DFT results

compound	system	theory	remark	²H QCC (C_Q) [MHz]	electric-field-gradient (EFG) asymmetry η
a-InGaZnO4 at a low density of 4.75 g/cm³	H atom (of a hydroxyl; nearest O at 0.964 and 3.07 Å; its O has Ga at 1.87 Å (which has 4 O), In at 2.21 Å (6 O)) at interstitial H (charge +1; as a hydroxyl; nearest metals Ga at 2.4 Å, In at 2.7 Å, Ga at 3.3 Å, Zn at 3.5 Å and Ga at 3.7 Å)	r2SCAN meta-GGA	such values missed their lab check, which had only other elements; a learned potential made the glass	0.307	0.08